Simulation summary

AuCu3-type ScIn3 (Pm-3m) by GGA-PBEsol (remark: doubtful) => Fermi velocity averaged over the Fermi surface 5.745 10⁵ m/s
hexagonal chromium niobium carbide CrNbC₂ (#187) by PET-OMat-S (machine-learned potential) => lowest optical phonon frequency at Γ (imaginary shown as negative) 240.3 cm⁻¹